Calculated properties

1. Cs3O2PS2 (Pnma, No. 62), gap: G0W0: G₀W₀@r2SCAN theoretical least direct gap by G0W0, before the exciton 5.63 eV
2. Ca2S6SnSr3 (P1, No. 1), gap: G0W0: G₀W₀@r2SCAN theoretical least direct gap by G0W0, before the exciton 3.36 eV